reaction Ti(CH3)Cl3(g) + 33/8 SiH2I2(g) → TiSi2(s) + 1/4 SiI3CH3(g) + 15/8 SiI4(g) + 9/4 H2(g) + 3/4 CH4(g) + 3 HCl(g) by ωB97M(2) with measured sublimation enthalpies and rev-vdW-DF2's formation energy of the solid (remark: the same calculation in ωB97M-V missed its lab check) => enthalpy change of the reaction at 298 K 0.36 eV